{"formula": "monoclinic In₂AlGa₅P₆Sb₂", "sg": "Pm, no. 6", "xc": "HSE", "calculated lowest direct bandgap [eV]": 0.405}